First-principles data

1. Nb6W5Ni [Immm]: HSE06 electronic density of states near the Fermi level (within about 0.4 eV) 0.582 states/eV per atom
2. Mg2InBi5 [I4/mmm]: PBEsol (remark: doubtful) elastic stiffness constant C11 60.81 GPa, elastic stiffness constant C12 46.85 GPa
3. Pu2InSi [P4/mmm]: PBEsol+SOC (remark: not the ground state) magnetic moment per atom 0.00 μB per atom
4. Ca2CuAgMnO2S2 [I-4m2]: PBEsol magnetic moment per atom 0.43 μB per atom